Computed values

compound, symmetry, functional, resistivity at 300 K of a square wire 8 nm wide [μΩ cm]
Ni2BaSi, No. 194, DFT-PBEsol, 21.5
SnZr7, No. 123, DFT-PBEsol, 93.6